SevenNet-l3i5+D3(BJ) (machine-learned potential) predicts that O substituting for F (site 6 of 6) in ZnAs2F12 (P-1) (1 in 36) has a substitution energy of 3.4 eV.
HSE06 gives Cs substituting for Ba in Ba2Au3AgGa4 (C222) (1 in 6) a substitution energy of 2.3 eV.
r2SCAN gives LaAgAl4Ge2(10-10) surface (R-3m, no. 166) (6.1 Å slab) a work function of 4.0 eV.
r2SCAN predicts that a neutral Sc interstitial in Sc3Ge2 (R-3) (30-atom cell, Sc-rich) has a formation energy of 0.6 eV.